Calculated properties

We ran PBE on ZrN [No. 194] (remark: doubtful) and found that its avg. Fermi velocity v$_{F}$ is 4.580 10⁵ m/s. When beta-ZrSi is calculated with LDA (remark: doubtful), the avg. Fermi velocity v$_{F}$ is 4.894 10⁵ m/s. When BaSn [Cmcm] is calculated with PBEsol (remark: doubtful), the avg. Fermi velocity v$_{F}$ is 3.117 10⁵ m/s. When InGaNAs [No. 156] is calculated with RPBE+D3 (remark: doubtful), the avg. Fermi velocity v$_{F}$ is 3.451 10⁵ m/s. We ran r2SCAN+rVV10 on AlNbN$_{2}$ [No. 166] (remark: doubtful) and found that its avg. Fermi velocity v$_{F}$ is 4.924 10⁵ m/s. When L12 LaPd$_{3}$ [No. 221] is calculated with r²SCAN, the avg. Fermi velocity v$_{F}$ is 7.943 10⁵ m/s. When LiCaMg2 [P4/mmm] is calculated with PBE, the avg. Fermi velocity v$_{F}$ is 5.431 10⁵ m/s, the G$_{Hill}$ is 17.04 GPa, the Young's modulus E in the Hill approximation is 41.68 GPa, the C$_{11}$ is 39.28 GPa, the C$_{12}$ is 14.05 GPa and the C$_{13}$ is 20.02 GPa. When AgCuAl$_{2}$ [No. 99] is calculated with SCAN (remark: doubtful), the avg. Fermi velocity v$_{F}$ is 7.896 10⁵ m/s. We ran WC on L12 Fe$_{3}$Pt [No. 221] (remark: doubtful) and found that its avg. Fermi velocity v$_{F}$ is 2.956 10⁵ m/s. When ordered Zr$_{0.5}$Ti$_{0.5}$N [No. 187] is calculated with PBE (remark: doubtful), the avg. Fermi velocity v$_{F}$ is 4.299 10⁵ m/s. We ran PBE on L11 NiCu and found that its avg. Fermi velocity v$_{F}$ is 3.551 10⁵ m/s and its maximum spin magnetic moment on a single atom is 0.144 Bohr magnetons. When CaCd$_{3}$ [No. 221] is calculated with PBEsol (remark: doubtful), the avg. Fermi velocity v$_{F}$ is 8.038 10⁵ m/s. We ran LDA on RhAl$_{3}$ [No. 221] (remark: doubtful) and found that its avg. Fermi velocity v$_{F}$ is 6.017 10⁵ m/s. When BiInAsSb [No. 160] is calculated with LDA (remark: doubtful), the avg. Fermi velocity v$_{F}$ is 9.549 10⁵ m/s. We ran PBE on NiAg [No. 221] and found that its avg. Fermi velocity v$_{F}$ is 2.278 10⁵ m/s and its maximum spin magnetic moment on a single atom is 0.212 Bohr magnetons. We ran PBEsol on EuTe [No. 225] and found that its avg. Fermi velocity v$_{F}$ is 1.567 10⁵ m/s and its maximum spin magnetic moment on a single atom is 6.598 Bohr magnetons. When it is measured, the ordered moment is 6.94 μB (NaCl type, for Eu, extrapolated to 0 K). When awaruite (Ni$_{3}$Fe) is calculated with LDA (remark: doubtful), the avg. Fermi velocity v$_{F}$ is 3.175 10⁵ m/s. When Nb$_{2}$CN [No. 156] is calculated with PBEsol (remark: doubtful), the avg. Fermi velocity v$_{F}$ is 3.348 10⁵ m/s. We ran PBEsol on CrB-type CaSi (remark: doubtful) and found that its avg. Fermi velocity v$_{F}$ is 3.463 10⁵ m/s. When GdTl$_{3}$ [No. 221] is calculated with WC, the avg. Fermi velocity v$_{F}$ is 4.518 10⁵ m/s and the maximum spin magnetic moment on a single atom is 6.944 Bohr magnetons. When TiCo [No. 221] is calculated with PBEsol, the avg. Fermi velocity v$_{F}$ is 3.224 10⁵ m/s and the maximum spin magnetic moment on a single atom is 0.750 Bohr magnetons. We ran LDA on Cd2SSe [R-3m] and found that its avg. Fermi velocity v$_{F}$ is 3.527 10⁵ m/s. We ran LDA on InGaNSb [P3m1] (remark: doubtful) and found that its avg. Fermi velocity v$_{F}$ is 3.893 10⁵ m/s. We ran vdW-DF-C09 on ordered Hf$_{0.5}$Zr$_{0.5}$N [No. 187] (remark: doubtful) and found that its avg. Fermi velocity v$_{F}$ is 4.839 10⁵ m/s. When hcp Rh [P63/mmc] is calculated with PBE (remark: doubtful), the avg. Fermi velocity v$_{F}$ is 3.853 10⁵ m/s. We ran PBEsol on TiSi [No. 194] and found that its avg. Fermi velocity v$_{F}$ is 2.898 10⁵ m/s. When Tl [No. 229] is calculated with PBE, the avg. Fermi velocity v$_{F}$ is 12.12 10⁵ m/s. We ran PBE on ZrBr [No. 166] and found that its avg. Fermi velocity v$_{F}$ is 1.930 10⁵ m/s. We ran PBE on GdEuO$_{2}$ [No. 160] and found that its avg. Fermi velocity v$_{F}$ is 1.973 10⁵ m/s and its maximum spin magnetic moment on a single atom is 6.747 Bohr magnetons. When TiRuNiGa [No. 99] is calculated with PW91 (remark: doubtful), the avg. Fermi velocity v$_{F}$ is 3.597 10⁵ m/s. When InBi [No. 129] is calculated with AM05, the avg. Fermi velocity v$_{F}$ is 6.514 10⁵ m/s. When Ag$_{2}$GaSn [No. 187] is calculated with PBE (remark: doubtful), the avg. Fermi velocity v$_{F}$ is 9.191 10⁵ m/s.